LaMoO4 (P4/nmm, tetragonal)
functional: r2SCAN+U
maximum on-site magnetic moment: 0.39 μB
saturation magnetisation μ_0M_s: 0.00 T
min(E_non-FM) − E_FM: -53 meV per magnetic atom